Ca3F3N (P2_1/m) by SevenNet-0 (machine-learned potential) → formation energy -2.83 eV per atom
AlGa4Ni6Si (I4/mmm) by DFT-PBEsol → formation energy -0.48 eV per atom
Ti3S2Se3Te (P3m1) by r²SCAN+rVV10 → formation energy -1.32 eV per atom
Mo5Ta3 (P4mm) by DFT-r2SCAN → formation energy -0.14 eV per atom